First-principles data

Calculations on the dissociation of adsorbed Si2Cl6 into adsorbed SiCl2SiCl3 and Cl on Ni/Si-terminated NiSi(010) (b < a < c setting) with optB88-vdW//rev-vdW-DF2 (remark: not checked against measurements) yield an energy of reaction with all species adsorbed separately of -1.34 eV. With DD-PBE0 on HSE06 geometries, we obtain for the gallium–magnesium complex (Ga_Si–Mg_Si) in 4H-SiC (4H polytype, charge -1, spin 1, on the hexagonal site of Si and the quasi-cubic site of Si, about C1 symmetry, nucleus: Mg with 4 C at 2.06 to 2.16 Å, part of the defect, 2.11 Å from the atom with the most spin) (remark: the ground state is unsure) an e²qQ/h for ²⁵Mg of -12.7 MHz and a net spin within the atom's Voronoi cell of 0.102 electrons. Calculations on an O atom (bonded to 4 Zn; 4.00 Å from the defect) at interstitial H (charge -1; as H on metal; nearest metals Zn at 1.7 Å, Zn at 1.7 Å, Zn at 1.9 Å, Zn at 3.1 Å and Zn at 3.2 Å) in In-Zn-O in the amorphous phase (In:Zn at. ratio 1:5) with r²SCAN (remark: not checked against measurements; a learned potential made the glass; usually not the lowest form at this charge; without the cell's charged background, about 0.2 eV higher per unit of positive charge; with the core hole its sign may differ) yield an initial-state chemical shift of the O 1s binding energy from its mean in the defect-free film of 0.32 eV and a ΔEB(O 1s, initial state) with respect to the same site in the defect-free cell of 0.22 eV. Calculations on Ga on Sn's site next to Ga on Sn's site in rutile SnO2 (P42/mnm) (charge -1, spin 1/2, about Cs symmetry, nucleus: Sn with 6 O at 2.04 to 2.18 Å, 2.18 Å from the atom with the most spin) with r2SCAN on HSE06 geometries yield a net spin within the atom's Voronoi cell of -0.007 electrons. With r2SCAN+rVV10, we obtain for an F atom (bonded to C; one of 7 alike) of intact adsorbed octafluorocyclobutane on clean anatase TiO2(101) (surface coverage 0.86 nm⁻²) a d(F–C) of 1.33 Å and a vertical distance above the highest heavy atom of the adsorbate-free surface of 4.9 Å. With DD-PBE0 on HSE06 geometries, we obtain for a substitutional bromine impurity at the oxygen site in monoclinic HfO2 (charge +2, spin 1/2, on the O site with 3 Hf at a mean 2.08 Å, about C1 symmetry, nucleus: Br with 2 O at 2.34 to 2.55 Å and 4 Hf at 2.52 to 3.00 Å, part of the defect, 2.34 Å from the atom with the most spin) (remark: this charge is never the stable one; the isotropic part lacks core polarization) an isotropic hyperfine coupling constant a_iso of ⁷⁹Br of 166 MHz and an anisotropic ⁷⁹Br hyperfine constant b (A∥ = a + 2b) of 303 MHz. Calculations on Ge on Ga's site next to a vacancy of N in wurtzite GaN (P63mc) (net spin 0 μB at charge +2 and 1 μB at charge +1, in a metastable form at charge +1) with HISS (remark: the pair isn't bound at some charges; such values missed their lab check) yield an Eem for electron capture at q = +2 (vertical, if radiative) of 0.46 eV, an E_abs for electron photoemission to the conduction band from q = +1 (vertical) of 2.15 eV, a vertical transition energy for radiative hole capture, initial charge state +1 of 1.91 eV and an E_abs for hole photoemission to the valence band from q = +2 (vertical) of 3.60 eV. Calculations on acetylacetone (enol) adsorbed on hydroxylated MgO(111), with 13.1 bridging OH per nm² (coverage 1.09 × 10¹⁴ cm⁻², molecular state) with r2SCAN+rVV10 (remark: at best metastable, as a reacted form is lower in r2SCAN+rVV10) yield a shortest hydrogen bond donated by surface O-H groups, H···O distance of 2.23 Å. With HSE06-D3(BJ) on r2SCAN+rVV10 geometries, we obtain for a bilayer of MoSiGeN4 (N-Si-N-Mo-N-Ge-N from the bottom) in AbBcBbA CaAbAaC stacking (stacking written from the bottom layer up, anion sites capitalized) (remark: not checked against measurements) a Δφ (electrostatic potential in vacuum, above minus below) of -1205.5 mV. With DD-PBE0 on HSE06 geometries, we obtain for a substitutional bismuth impurity at the hafnium site in hafnon (HfSiO4) (charge 0, spin 1/2, about D2d symmetry, nucleus: Hf with 8 O at 2.10 to 2.29 Å, 3.65 Å from the atom with the most spin, mean of 4 alike) (remark: the isotropic part lacks core polarization) an isotropic component of the ¹⁷⁷Hf hyperfine tensor of -4.38 MHz and a ¹⁷⁷Hf anisotropic hyperfine parameter b (A∥ = a + 2b) of -0.16 MHz. With HSE06, we obtain for a Zn vacancy with added H near the interface of amorphous Al2O3 on ZnO(11-20) (depth in ZnO = 2.3 Å, relative to interface 1) (remark: one site in one model; shallow levels aren't counted) an energetically favoured charge state with EF at the top of the ZnO valence band of 2 e and a lowest-energy charge state with the Fermi level at the ZnO CBM of -1 e. With ωB97M-V/SMD//B3LYP-D4, we obtain for the first intermediate in the aqueous oxidation of the Ge-Si bond of GeH(OH)2-SiH3 (a cluster model of SiGe) by H2O2 with HCl (3 further explicit waters, etchant at 1 mol/L, its parts already together, multistep oxidation; at this point: with the bond whole) a Ge(central)–Si(leaving) Wiberg index of 0.45, an IAO net charge q(Ge) of the central atom of 0.67 e and an IAO partial charge of the leaving silicon atom of 0.81 e. With rev-vdW-DF2, we obtain for the Cl in-diffusion saddle point for the mixed Al–Rh termination of RhAl(110) (1.3 Cl atoms/nm², between the most stable surface site and the most stable site 2.15–4.3 Å below the surface) (remark: the saddle leads to a state with a displaced host atom) a lower frequency of the two Cl modes orthogonal to the reaction coordinate in a rigid host of 224 cm^-1 and a Cl local vibrational mode (LVM) frequency, higher of two normal to the migration path, host frozen of 343 cm^-1. With PBEsol ΔSCF on r2SCAN+rVV10 geometries, we obtain for a Si atom (in C5H14OSbSiTe; bonded to 3 C and Te) of the adsorbed product of the step O-Sb(OEt)2* + Te(SiMe3)2 → O-Sb(OEt)(Te(SiMe3))* + SiMe3(OEt) (earlier: Sb(OEt)3 binds at O-H and loses OEt as EtOH) on hydroxylated α-cristobalite SiO2(101) (single silanols, 4.9 OH/nm²) (surface coverage 0.61 nm⁻²) (remark: not checked against measurements; the product may have lower forms; less sure, as electrons probably drifted into a level that the hole pulls down) a core-level Si 2p3/2 binding-energy shift (relative to Si bonded to 3 C and Te in gaseous Te(SiMe3)2) of 0.07 eV. With r2SCAN-D4/SMD//B3LYP-D4, we obtain for Ge-Ge bond cleavage in Ge(GeH3)(OH)2-GeH3 (a cluster model of germanium) by OH⁻ in aqueous solution (6 extra explicit H2O, [etchant] = 1 M, associative pathway) (remark: this method missed its lab check) a G(reactant complex) − G(separated reactants) at 25 °C of -6.4 kJ mol⁻¹, a G(TS1) − G(separated reactants) for Ge–O bond formation with H transfer at 25 °C of 29.3 kJ mol⁻¹, a Gibbs free energy of the first intermediate (adduct) relative to the separated reactants at 25 °C of 16.4 kJ mol⁻¹, a G(TS2) − G(separated reactants) for the Ge–Ge bond-breaking step at 25 °C of 53.7 kJ mol⁻¹, a Gibbs free energy change at 25 °C from the separated reactants to the second intermediate, with the bond broken and a new group bonded to the central atom of 44.1 kJ mol⁻¹ and a G_rel of the 3rd TS (H transfer, T = 25 °C, zero at separated reactants) of 50.6 kJ mol⁻¹. Calculations on gaseous XeF (name: xenon monofluoride) with binary-encounter-Bethe (BEB) theory on Hartree-Fock orbitals with an ωB97M-V threshold (remark: this method missed its lab check; its ionization threshold is unsure) yield a σ_max (total electron-impact ionization) of 5.69 Å². Calculations on HCOOH adsorbed on CH2CHCHCH2-precovered Mo(110) with 1.8 CH2CHCHCH2 per nm² (supercell area of 1.12 nm²) with rev-vdW-DF2 (remark: this method missed its lab check on clean surfaces; the layer has a lower arrangement that the search missed) yield a surface binding energy of the adsorbate, Eb (negative if bound) of -1.63 eV and a change in E_ads with respect to the pristine surface (positive = less strongly bound) of 0.06 eV. With r²SCAN, we obtain for the beryllium–oxygen complex (Be_C–O_C) in diamond (C) (charge -1, Cs symmetry, atom: the defect's Be, with 1 O and 3 C as neighbours) an Einstein wavenumber ν̃_E in the stiffest direction with the remaining atoms held fixed of 1002 cm^-1, a ν̃_E (intermediate-stiffness axis, all other atoms fixed) of 983 cm^-1 and a lowest vibrational wavenumber from the single-atom partial Hessian (all other atoms frozen) of 812 cm^-1. Calculations on the reaction Co(CH2CHCH2)(CO)3* → Co(CH2CHCH)(CO)3* + H* on Si-terminated CoSi2(111) precovered with 8.1 H per nm² (1.49 nm² cell) with harmonic transition-state theory on r2SCAN+rVV10//rev-vdW-DF2 (remark: the same calculation in rev-vdW-DF2 missed its lab check on clean surfaces' barriers; the layer has a lower arrangement that the search missed; the barrier may be far too high, as the path may not begin at the reactant's lowest pose; may be too fast, as any rise to the separated fragments isn't counted) yield a log₁₀ of the forward rate constant kf (s⁻¹) at 200 °C of 7.0, a log₁₀ of the forward rate constant kf (s⁻¹) at 300 °C of 8.2 and a log₁₀ of the forward rate constant kf (s⁻¹) at 400 °C of 9.1. Calculations on extra N atom at an interstitial site near the SiO2/Si3N4 interface (d = 1.7 Å from interface 1 into a-SiO2, bonding: 3 Si (q = +1), 2 Si (q = -3)) with TASK (remark: one site in one model; includes a wider rearrangement of the stack; the defect moves or rebonds away from this site; not converged with the cell's size; its depth differs with its charge; the same calculation in HSE06 missed its lab check) yield a disproportionation energy U_eff for 2 D^q → D^(q+1) + D^(q−1), q = 0 of 1.28 eV, a disproportionation energy U_eff for 2 D^q → D^(q+1) + D^(q−1), q = -1 of 0.19 eV and a disproportionation energy U_eff for 2 D^q → D^(q+1) + D^(q−1), q = -2 of 0.45 eV. Calculations on fluorine in an interstitial position in zircon (ZrSiO4) with r2SCAN with HSE06 band edges (remark: a lower state may be missing; the guest may have taken a host atom's site; a further charge may be stable) yield a highest stable charge q of 1 e. With GGA-PBEsol, we obtain for the band of the antisymmetric Ti-O stretch of O bonded to three Ti (16 modes per cell) on TiN(111) with 1 ML O in the next-layer N positions and H on one third of the O (0.9 nm² surface cell) (remark: such values missed their lab check in r2SCAN+rVV10; an idealized termination) an intensity-weighted mean harmonic frequency of 406 cm^-1. Calculations on an α-In2Se3-type monolayer of AlInSSe2 (Se-Al-S-In-Se from the bottom) (relaxed from a polar start, fourfold metal below and sixfold above) with LDA (remark: not checked against measurements) yield a lattice parameter of 3.832 Å, a thickness measured from the bottom atomic plane to the top atomic plane of 6.21 Å, a middle-anion height above the mean metal plane of 0.281 Å, an out-of-plane dipole moment per unit area P_2D (positive upward) of -13.43 pC/m and a step in the planar-averaged electrostatic potential, upper vacuum minus lower of -1.516 V. With r2SCAN+rVV10//rev-vdW-DF2, we obtain for the reaction Al(N(CH3)2)2(CH3O)* → Al(N(CH3)2)(CH3O)* + N(CH3)2* on Al-terminated D023-ZrAl3(110) (remark: the same calculation in rev-vdW-DF2 missed its lab check) an activation energy from the adsorbed reactant of 0.91 eV and a TS energy vs. gas-phase reactant of -2.75 eV. Calculations on the reaction PtCl2(CO)2(g) + e⁻ → PtCl(CO)2⁺(g) + Cl(g) + 2e⁻ with CCSD(T)//ωB97X-D3(BJ) (remark: not checked against measurements) yield a thermodynamic threshold energy at 0 K of 11.75 eV. With HSE06 (relaxed in HSE06), we obtain for O-vacancy defect in an a-Sn-Zn-O film composition of Sn:Zn = 1:1 (atomic) (remark: a learned potential made the glass; not checked against measurements; the RPA puts such levels lower in energy; some of its traps are shallow in r2SCAN, and may ionise in a larger cell) a site-to-site standard deviation of the +2/0 thermodynamic transition level of 0.38 eV, a SD of the (+2/0) CTL over sites, with any downhill hop taken in both charge states of 0.31 eV and a standard deviation among sites of the +2/0 charge transition level, both charge states confined to one site of 0.25 eV. Calculations on the reaction Si-C + HBr → Si-Br + H-C of one molecule with one Si-C bond in amorphous SiOCN with 11 at.% H (Si40O40N18C10H14 model) (at one 2.03 Å bond picked for a low transition state, with the attacked Si bonded to 1 O, 1 N and 2 C, and the leaving C to 4 Si at angles of 99°, 115° and 116° to the bond, in the product) with r2SCAN+rVV10 (remark: the glass is a bond-switching model) yield a d(Si–C) between the attacked and leaving atoms of 3.42 Å, a distance between the attacked Si and the Br of the molecule of 2.35 Å, an interatomic distance between the reacting molecule's Br and the migrating H of 3.49 Å and a distance between the leaving C and the transferred H of 1.09 Å. Calculations on an ordered monolayer of the amine C6H7N (R-NH2 → RNH2*, R = phenyl) on W(110) (clean surface) (coverage 3.54 molecules nm⁻², 1 per surface cell) with rev-vdW-DF2 (remark: this kind of calculation missed its lab check; such tilts were far too large; a ring has leant over, and binds through its carbons) yield an off-normal tilt of the molecular chains of 62 degrees. With HSE06, we obtain for Gd,Ge-codoped polar orthorhombic (Pca2_1) Hf0.5Zr0.5O2 with Gd on 6.25% and Ge on 3.12% of the cation sites and compensating vacancies on 1.56% of the O sites (no applied stress, random alloy modelled by one Zr15Hf14Gd2GeO63 SQS, single-domain, axis convention: 1 the longest axis, 3 parallel to P on the fluorite-referenced branch) (remark: not checked against measurements; functionals disagree widely) a piezoelectric tensor element e33 of -0.80 C m⁻². Calculations on an O atom (bonded to 2 In and 2 Zn; 3.41 Å from the defect) at an O vacancy holding one H (charge +1; as H on metal; the missing O was bonded to 1 In and 2 Zn; nearest metals Zn at 1.7 Å, Zn at 1.9 Å, In at 2.2 Å, Zn at 3.3 Å and Zn at 3.5 Å) in In-Zn-O in the amorphous phase (In:Zn at. ratio 1:1) with r²SCAN (remark: not checked against measurements; a learned potential made the glass; without the cell's charged background, about 0.2 eV higher per unit of positive charge; with the core hole its sign may differ) yield an initial-state chemical shift of the O 1s binding energy from its mean in the defect-free film of 0.36 eV and a ΔEB(O 1s, initial state) with respect to the same site in the defect-free cell of 0.31 eV. Calculations on a Zn atom (bonded to 4 O; 3.81 Å from the defect) at interstitial H (charge -1; as H on metal; nearest metals Zn at 1.7 Å, Ga at 1.9 Å, Zn at 2.4 Å, Ga at 2.5 Å and In at 3.4 Å) in amorphous 1:2:1 indium-gallium-zinc oxide with r²SCAN (remark: such values missed their lab check; a learned potential made the glass; usually not the lowest form at this charge) yield a zinc-67 quadrupolar coupling C_Q of 34.4 MHz and an electric-field-gradient (EFG) asymmetry η of 0.32. Calculations on Mn solute at the Ru(0001)∥bcc-Ta(110) CSL interface (one solute atom per 0.76 nm², with Ta strained 0.2% and -1.8% to fit a 6:5 surface-cell match at 19.5° rotation) with RPBE (remark: the same calculation in r2SCAN missed its lab check; an idealized interface, with no sites tried inside the Ta; the conductor would break within itself first) yield a Rice-Wang embrittlement energy per solute atom, signed negative for embrittlers and positive for cohesion enhancers, solute ending up on the Ta fracture surface of 0.37 eV.